Calculated properties

## amorphous InGaZnO₄, O atom (bonded to 2 In and 1 Zn; 3.17 Å from the defect) at an O vacancy (charge +2; the missing O was bonded to 2 In and 2 Zn; nearest metals Zn at 2.2 Å, In at 2.3 Å, In at 2.4 Å, Zn at 2.5 Å and Zn at 3.4 Å)
r2SCAN results
remark: not checked against measurements; a learned potential made the glass; without the cell's charged background, about 0.2 eV higher per unit of positive charge; with the core hole its sign may differ
initial-state O 1s core-level shift (CLS) from the mean O binding energy in the defect-free film: -0.25 eV
initial-state ΔBE(O 1s) vs. the same atom without the defect: 0.26 eV

## amorphous In-Ga-Zn-O (In:Ga:Zn = 1:3:6), O atom (bonded to 1 Ga and 2 Zn; 3.24 Å from the defect) at an O vacancy (charge +2; the missing O was bonded to 1 In, 2 Ga and 1 Zn; nearest metals Zn at 2.3 Å, In at 2.6 Å, Ga at 2.8 Å, Ga at 2.9 Å and Ga at 3.1 Å)
r2SCAN results
remark: not checked against measurements; a learned potential made the glass; without the cell's charged background, about 0.2 eV higher per unit of positive charge; with the core hole its sign may differ
initial-state O 1s core-level shift (CLS) from the mean O binding energy in the defect-free film: 0.18 eV
initial-state ΔBE(O 1s) vs. the same atom without the defect: 0.19 eV

## amorphous Ga-Zn oxide (Ga:Zn = 5:1), O atom (bonded to 2 Ga and 1 Zn; 3.87 Å from the defect) at an O vacancy (charge 0; the missing O was bonded to 3 Ga; nearest metals Ga at 1.6 Å, Ga at 1.6 Å, Ga at 2.3 Å, Ga at 3.3 Å and Ga at 3.7 Å)
r2SCAN results
remark: not checked against measurements; a learned potential made the glass; with the core hole its sign may differ
initial-state O 1s core-level shift (CLS) from the mean O binding energy in the defect-free film: -0.14 eV
initial-state ΔBE(O 1s) vs. the same atom without the defect: 0.14 eV

## amorphous indium zinc oxide with an atomic In:Zn ratio of 1:3, O atom (bonded to 2 In and 2 Zn; 3.10 Å from the defect) at an O vacancy holding one H (charge -1; as H on metal; the missing O was bonded to 1 In and 3 Zn; nearest metals Zn at 2.0 Å, Zn at 2.1 Å, Zn at 2.4 Å, In at 2.5 Å and Zn at 3.1 Å)
r2SCAN results
remark: not checked against measurements; a learned potential made the glass; it may ionize in a larger cell; metals trap two of the electrons, and in HSE06 such forms are almost never as stable as charge +1; includes a lasting rearrangement of the glass; without the cell's charged background, about 0.2 eV higher per unit of positive charge; with the core hole its sign may differ
initial-state O 1s core-level shift (CLS) from the mean O binding energy in the defect-free film: 0.43 eV
initial-state ΔBE(O 1s) vs. the same atom without the defect: 0.35 eV

## amorphous In-Ga-Zn-O (In:Ga:Zn = 1:1:2), O atom (bonded to 1 In and 2 Zn; 2.42 Å from the defect) at an O vacancy holding one H (charge -1; as H on metal; the missing O was bonded to 2 In and 2 Zn; nearest metals Zn at 1.6 Å, In at 1.9 Å, Zn at 2.3 Å, In at 2.8 Å and Zn at 3.5 Å)
r2SCAN results
remark: not checked against measurements; a learned potential made the glass; metals trap two of the electrons, and in HSE06 such forms are almost never as stable as charge +1; without the cell's charged background, about 0.2 eV higher per unit of positive charge; with the core hole its sign may differ
initial-state O 1s core-level shift (CLS) from the mean O binding energy in the defect-free film: -0.34 eV
initial-state ΔBE(O 1s) vs. the same atom without the defect: -0.13 eV

## amorphous In-Ga-Zn-O (In:Ga:Zn = 2:1:1), O atom (bonded to 1 In, 1 Ga and 1 Zn; 2.59 Å from the defect) at interstitial H (charge -1; as H on metal; nearest metals In at 1.7 Å, In at 2.1 Å, Zn at 2.5 Å, In at 3.2 Å and In at 3.4 Å)
r2SCAN results
remark: not checked against measurements; a learned potential made the glass; usually not the lowest form at this charge; includes a lasting rearrangement of the glass; without the cell's charged background, about 0.2 eV higher per unit of positive charge; with the core hole its sign may differ
initial-state O 1s core-level shift (CLS) from the mean O binding energy in the defect-free film: -0.17 eV
initial-state ΔBE(O 1s) vs. the same atom without the defect: 0.07 eV

## amorphous gallium zinc oxide with an atomic Ga:Zn ratio of 2:1, O atom (bonded to 1 Ga and 2 Zn; 3.50 Å from the defect) at interstitial H (charge -1; as H on metal; nearest metals Ga at 1.6 Å, Zn at 1.8 Å, Ga at 2.9 Å, Ga at 3.2 Å and Zn at 3.2 Å)
r2SCAN results
remark: not checked against measurements; a learned potential made the glass; usually not the lowest form at this charge; includes a lasting rearrangement of the glass; without the cell's charged background, about 0.2 eV higher per unit of positive charge; with the core hole its sign may differ
initial-state O 1s core-level shift (CLS) from the mean O binding energy in the defect-free film: -0.76 eV
initial-state ΔBE(O 1s) vs. the same atom without the defect: 0.06 eV

## amorphous In-Ga oxide (In:Ga = 1:5), O atom (bonded to 3 Ga; 1.86 Å from the defect) at interstitial H (charge -1; as a hydroxyl; nearest metals Ga at 2.5 Å, In at 2.6 Å, Ga at 2.7 Å, Ga at 3.0 Å and Ga at 3.1 Å)
r2SCAN results
remark: not checked against measurements; a learned potential made the glass; metals trap two of the electrons, and in HSE06 such forms are almost never as stable as charge +1; without the cell's charged background, about 0.2 eV higher per unit of positive charge; with the core hole its sign may differ
initial-state O 1s core-level shift (CLS) from the mean O binding energy in the defect-free film: -0.07 eV
initial-state ΔBE(O 1s) vs. the same atom without the defect: 0.19 eV

## amorphous In-Ga-Zn-O (In:Ga:Zn = 5:1:6), O atom (bonded to 1 Ga and 2 Zn; to 1 Ga and 3 Zn without the defect; 1.59 Å from the defect) at interstitial H (charge +1; as a hydroxyl; nearest metals Zn at 2.5 Å, In at 2.5 Å, Ga at 2.6 Å, Zn at 2.7 Å and Zn at 3.0 Å)
r2SCAN results
remark: not checked against measurements; a learned potential made the glass; includes a lasting rearrangement of the glass; without the cell's charged background, about 0.2 eV higher per unit of positive charge; with the core hole its sign may differ
initial-state O 1s core-level shift (CLS) from the mean O binding energy in the defect-free film: -0.11 eV
initial-state ΔBE(O 1s) vs. the same atom without the defect: -0.10 eV

## amorphous In-Ga oxide (In:Ga = 1:1), O atom (bonded to 2 In and 1 Ga; 3.74 Å from the defect) at an O vacancy (charge +2; the missing O was bonded to 1 In and 2 Ga; nearest metals Ga at 1.7 Å, Ga at 1.8 Å, In at 2.1 Å, Ga at 3.0 Å and Ga at 3.2 Å)
r2SCAN results
remark: not checked against measurements; a learned potential made the glass; without the cell's charged background, about 0.2 eV higher per unit of positive charge; with the core hole its sign may differ
initial-state O 1s core-level shift (CLS) from the mean O binding energy in the defect-free film: -0.90 eV
initial-state ΔBE(O 1s) vs. the same atom without the defect: -0.29 eV

## amorphous In-Ga-Zn-O (In:Ga:Zn = 2:2:1), O atom (bonded to 1 In and 2 Ga; 1.69 Å from the defect) at interstitial H (charge +1; as a hydroxyl; nearest metals Ga at 2.3 Å, Ga at 2.5 Å, Ga at 2.5 Å, In at 2.6 Å and Zn at 3.0 Å)
r2SCAN results
remark: not checked against measurements; a learned potential made the glass; without the cell's charged background, about 0.2 eV higher per unit of positive charge; with the core hole its sign may differ
initial-state O 1s core-level shift (CLS) from the mean O binding energy in the defect-free film: 0.45 eV
initial-state ΔBE(O 1s) vs. the same atom without the defect: 0.47 eV

## amorphous In-Ga-Zn-O (In:Ga:Zn = 5:1:3), O atom (bonded to 2 In and 1 Zn; to 2 In, 1 Ga and 1 Zn without the defect; 2.11 Å from the defect) at an O vacancy holding one H (charge -1; as H on metal; the missing O was bonded to 3 In and 1 Zn; nearest metals In at 1.7 Å, Zn at 2.1 Å, In at 2.5 Å, In at 2.6 Å and In at 3.4 Å)
r2SCAN results
remark: not checked against measurements; a learned potential made the glass; it may ionize in a larger cell; metals trap two of the electrons, and in HSE06 such forms are almost never as stable as charge +1; without the cell's charged background, about 0.2 eV higher per unit of positive charge; with the core hole its sign may differ
initial-state O 1s core-level shift (CLS) from the mean O binding energy in the defect-free film: -0.63 eV
initial-state ΔBE(O 1s) vs. the same atom without the defect: -0.61 eV